First-principles data

Within r2SCAN, the (101) surface of TiCoPt (space group Cmcm) is found to have a work function Φ of 3.91 eV. Within r2SCAN+rVV10, monoclinic potassium chromium zirconium sulfide (KCrZrS$_4$) (space group P2/m, No. 10) is found to have a magnetization M of 0.00 Bohr magnetons per atom. tetragonal Sc$_5$Sb$_4$S (space group I4/m, No. 87) was studied in r2SCAN, where its atomic volume equals 23.9 Å³/atom. Within r2SCAN+rVV10, orthorhombic PrGeBi (space group Cmcm, No. 63) is found to have a B$_0$ of 67 GPa. Within r2SCAN+rVV10, TlSe-type InTlSe$_2$ (110) is found to have a valence band maximum below the vacuum level of 4.64 eV. Within r2SCAN, a (111)-oriented surface of cubic hafnium indium nitride (Hf$_6$In$_2$N) (space group Fm$\bar{3}$m, No. 225) (remark: on (111), next to Hf) is found to have an activation barrier E$_a$ for H$_2$(ads) dissociation calculated with the r2SCAN functional of 0.02 eV and a r2SCAN energy of H$_2$ fragments coadsorbed on neighboring sites of -2.56 eV. Within r2SCAN+rVV10, a neutral zinc monovacancy in orthorhombic lanthanum zinc arsenide (LaZn$_3$As$_3$) (space group Pnma, No. 62) (under zinc-rich conditions) is found to have a formation energy of 1.12 eV. HfTa2 (space group I4/mmm) was studied in r2SCAN, where its B$_0$ equals 152 GPa.